Computed values

[SG4] La10Co2InSn (I4/mmm): density of states within about 0.4 eV of the Fermi level = 1.169 states/eV per atom
[WC] Cu1 Mg1 P1 (P4/nmm): formation energy = -0.5 eV per atom